hybrid DFT (HSE06) run on hexagonal La2O3 (P-3m1), C on La's site, charge +3, spin 1, about C1 symmetry, nucleus: La with 7 O at 2.32 to 2.70 Å, 2.7 Å from the atom with the most spin (remark: a lower, rearranged state exists; not fully relaxed; the isotropic part lacks core polarization) finished: isotropic hyperfine constant a_iso of ¹³⁹La = -3.67 MHz, ¹³⁹La dipolar hyperfine term A_dip (A∥ = A_iso + 2A_dip) = 13.5 MHz